{"compound": "LiSO3F", "space_group": "C2/m", "method": "r²SCAN+rVV10", "specific heat cv at 298 K [kJ/(kg K)]": 0.923}
{"compound": "SrMgTe2", "space_group": "R-3m", "method": "r²SCAN+rVV10", "specific heat cv at 298 K [kJ/(kg K)]": 0.264}
{"compound": "K2Pb3(CO3)3F2", "space_group": "P63/mmc, no. 194", "method": "r²SCAN+rVV10", "specific heat cv at 298 K [kJ/(kg K)]": 0.374}
{"compound": "MgZnPdF6", "space_group": "P-31c, no. 163", "method": "r2SCAN", "specific heat cv at 298 K [kJ/(kg K)]": 0.614}
{"compound": "Ba2InO3Cl", "space_group": "P4/nmm, no. 129", "method": "r2SCAN", "specific heat cv at 298 K [kJ/(kg K)]": 0.329}
{"compound": "Hg3VS2F6", "space_group": "C2/m, no. 12", "method": "r²SCAN+U+rVV10", "specific heat cv at 298 K [kJ/(kg K)]": 0.312}
{"compound": "MnS2O6F2", "space_group": "P-3, no. 147", "method": "r²SCAN+U+rVV10", "specific heat cv at 298 K [kJ/(kg K)]": 0.714}
{"compound": "CaS2O7", "space_group": "P-1, no. 2", "method": "r2SCAN", "specific heat cv at 298 K [kJ/(kg K)]": 0.737}
{"compound": "KVOF4", "space_group": "P21/c, no. 14", "method": "r2SCAN", "specific heat cv at 298 K [kJ/(kg K)]": 0.774}
{"compound": "KBe2(BO3)F2", "space_group": "R32, no. 155", "method": "r2SCAN", "specific heat cv at 298 K [kJ/(kg K)]": 0.902}
{"compound": "La2Hf2O5Te2", "space_group": "I4/mmm, no. 139", "method": "r²SCAN+rVV10", "specific heat cv at 298 K [kJ/(kg K)]": 0.243}
{"compound": "Fe2SeS3", "space_group": "Pm, no. 6", "method": "r2SCAN", "specific heat cv at 298 K [kJ/(kg K)]": 0.439}
{"compound": "Hf(SO4)2", "space_group": "Pnma", "method": "r2SCAN", "specific heat cv at 298 K [kJ/(kg K)]": 0.464}
{"compound": "Ag2SnSeS2", "space_group": "Cmc21, no. 36", "method": "r²SCAN+rVV10", "specific heat cv at 298 K [kJ/(kg K)]": 0.295}
{"compound": "B3 AlP", "method": "r2SCAN", "specific heat cv at 298 K [kJ/(kg K)]": 0.705}
{"compound": "SrHf(BO3)2", "space_group": "R-3, no. 148", "method": "r2SCAN", "specific heat cv at 298 K [kJ/(kg K)]": 0.422}
{"compound": "BiZrO4", "space_group": "P-1, no. 2", "method": "r2SCAN", "specific heat cv at 298 K [kJ/(kg K)]": 0.328}
{"compound": "BaSr11Al4O16F4", "space_group": "P422, no. 89", "method": "r2SCAN", "specific heat cv at 298 K [kJ/(kg K)]": 0.477}
{"compound": "LiBaAgGeS4", "space_group": "I-4, no. 82", "method": "r2SCAN", "specific heat cv at 298 K [kJ/(kg K)]": 0.401}
{"compound": "NiGa2Cl8", "space_group": "C2/c, no. 15", "method": "r²SCAN+U+rVV10", "specific heat cv at 298 K [kJ/(kg K)]": 0.522}
{"compound": "C6H6N2O8U", "space_group": "Pc, no. 7", "method": "r²SCAN+rVV10", "specific heat cv at 298 K [kJ/(kg K)]": 0.585}
{"compound": "chalcopyrite CuAlS2", "space_group": "I-42d", "method": "r2SCAN", "specific heat cv at 298 K [kJ/(kg K)]": 0.557}
{"compound": "HgGeS", "space_group": "P3m1, no. 156", "method": "r²SCAN+rVV10", "specific heat cv at 298 K [kJ/(kg K)]": 0.231}
{"compound": "Ba2Mn2As2O", "space_group": "C2/m, no. 12", "method": "r2SCAN", "specific heat cv at 298 K [kJ/(kg K)]": 0.298}